When one impact of a neutral 25 eV Ar atom on (100)-oriented Si slab with a 2×1 reconstruction and every dimer atom singly terminated by Cl (incident along the normal, aimed at a point 0.1 Å from the highest Si atom, on a line that passes 0.75 Å from Cl 1.9 Å above the top and 0.10 Å from Si at the top, slab at 0 K, depths below the host's highest atom, negative above it) is calculated with r2SCAN molecular dynamics (remark: one trajectory, not a mean), the distance of the incident particle from the nearest target atom 41.7 fs into the simulation is 2.45 Å, the distance of the incident particle from the nearest target atom 59.5 fs into the simulation is 2.30 Å, the distance of the incident particle from the nearest target atom 137.3 fs into the simulation is 2.88 Å, the distance of the incident particle from the nearest target atom 179.3 fs into the simulation is 3.01 Å, the distance of the incident particle from the nearest target atom 221.3 fs into the simulation is 3.19 Å and the distance of the incident particle from the nearest target atom 305.3 fs into the simulation is 3.96 Å.